According to DFT (r2SCAN), monoclinic La$_{2}$Rh$_{2}$Al (C2/c, #15) has a second-order elastic constant C$_{11}$ of 114 GPa, a second-order elastic constant C$_{12}$ of 70.1 GPa, a second-order elastic constant C$_{13}$ of 70.4 GPa, a second-order elastic constant C$_{22}$ of 105 GPa, a second-order elastic constant C$_{23}$ of 87.7 GPa and a second-order elastic constant C$_{33}$ of 123 GPa.
At the DFT (r2SCAN) level, Ca2BiIrO6 (P21/c) shows a second-order elastic constant C$_{44}$ of 49.2 GPa, a second-order elastic constant C$_{55}$ of 33.1 GPa, a second-order elastic constant C$_{66}$ of 64.1 GPa, a second-order elastic constant C$_{15}$ of 1.6 GPa, a second-order elastic constant C$_{25}$ of 20.3 GPa and a second-order elastic constant C$_{35}$ of -13.2 GPa.
At the DFT (r2SCAN) level, orthorhombic V$_{2}$Ni$_{3}$Pd (Pmm2, #25) shows a second-order elastic constant C$_{11}$ of 260 GPa, a second-order elastic constant C$_{12}$ of 225 GPa, a second-order elastic constant C$_{13}$ of 119 GPa, a second-order elastic constant C$_{22}$ of 284 GPa, a second-order elastic constant C$_{23}$ of 194 GPa and a second-order elastic constant C$_{33}$ of 361 GPa.
At the DFT (r2SCAN) level, monoclinic Y$_{2}$SnF$_{8}$ (C2/m, #12) (remark: elastically unstable) shows a second-order elastic constant C$_{11}$ of 188 GPa, a second-order elastic constant C$_{12}$ of 53.9 GPa, a second-order elastic constant C$_{13}$ of 47.6 GPa, a second-order elastic constant C$_{22}$ of 181 GPa, a second-order elastic constant C$_{23}$ of 64.2 GPa and a second-order elastic constant C$_{33}$ of 147 GPa.
According to r2SCAN+rVV10, La5As4Te (C2/m) has a second-order elastic constant C$_{11}$ of 111 GPa, a second-order elastic constant C$_{12}$ of 57.1 GPa, a second-order elastic constant C$_{13}$ of 41.4 GPa, a second-order elastic constant C$_{22}$ of 122 GPa, a second-order elastic constant C$_{23}$ of 29.9 GPa and a second-order elastic constant C$_{33}$ of 138 GPa.
At the DFT (r2SCAN) level, orthorhombic Mn$_{5}$Co (Cmmm, #65) shows a second-order elastic constant C$_{44}$ of 103 GPa, a second-order elastic constant C$_{55}$ of 35.4 GPa and a second-order elastic constant C$_{66}$ of 106 GPa.
According to DFT (r2SCAN), tetragonal Mn$_{3}$Co$_{4}$As (I4/mmm, #139) has a second-order elastic constant C$_{11}$ of 368 GPa, a second-order elastic constant C$_{12}$ of 94.0 GPa, a second-order elastic constant C$_{13}$ of 153 GPa, a second-order elastic constant C$_{33}$ of 302 GPa, a second-order elastic constant C$_{44}$ of 143 GPa and a second-order elastic constant C$_{66}$ of 77.8 GPa.
At the r2SCAN+rVV10 level, SbS2 (P21) shows a second-order elastic constant C$_{46}$ of 0.3 GPa.